First-principles data

1. aqueous [SeO3(OH)]⁻, tetrahedral, singlet: ωB97M-V/SMD//B3LYP-D4 with no outer waters Se–oxo Wiberg bond index 1.06, bond order between selenium and coordinated OH⁻ from Wiberg analysis 0.65